Computed values

Q: What does rev-vdW-DF2 give for In4Ga3AlP8 (P-4m2)?
A: The hole conductivity effective mass (directional harmonic mean) is 0.173 m_e.

Q: What does r²SCAN+D3(BJ) give for Sc3In3AlGaN8 (P2/m) (remark: doubtful)?
A: The hole conductivity effective mass (directional harmonic mean) is 0.532 m_e.

Task: estimate the r²SCAN+rVV10 result for Cd3HgMn2Te6 (P3m1) (remark: not the ground state).
Answer: hole conductivity effective mass (directional harmonic mean) 0.198 m_e and largest single-site spin moment (m_max) 4.571 μ_B

Task: estimate the PBEsol+U result for Pb2HfSnO6 (Imm2).
Answer: hole conductivity effective mass (directional harmonic mean) 1.602 m_e